GaAs, -4.5% uniaxial deformation along [111], cell otherwise fixed
functional: bond-order (force field)
min. optical phonon freq. at Γ (imag. as negative): 319.7 1/cm

ordered MgS0.5Te0.5 in P3m1, no. 156
functional: LDA
remark: doubtful
min. optical phonon freq. at Γ (imag. as negative): 51.53 1/cm

Ca2SbPO6 in Fm-3m, no. 225, P = 8 GPa
functional: PBE
min. optical phonon freq. at Γ (imag. as negative): -217.9 1/cm

antifluorite Rb2S in Fm-3m, no. 225
functional: PBEsol
min. optical phonon freq. at Γ (imag. as negative): 82.31 1/cm
mean electronic dielectric constant ε∞: 3.267
directionally averaged long-wavelength refractive index: 1.808
extraordinary minus ordinary refractive index: 0.000